Calculated properties

According to HSE06 ΔSCF on r2SCAN+rVV10 geometries, a surface Hf atom (bonded to 7 O and F; 5.5 Å below the adsorbate-free surface's top heavy atom) beside intact adsorbed AlEt3 on HfO$_{2}$($\bar{1}$11) (monoclinic, fluorinated, F coverage 18.3 nm⁻²) (areal coverage of 0.76 per square nanometer) (remark: its lab check passed, but had no case like this; the surface is metastable, as it has a lower form; partly dissociated, with a bond stretched by over 18%; its calibration, in a metal, may not carry over; a bond of the surface opens; less sure for a transition metal in a compound) has a Hf 4f7/2 core ionization energy (relative to the vacuum level of the surface with no adsorbate, calibrated using one experimental peak) of 23.97 eV.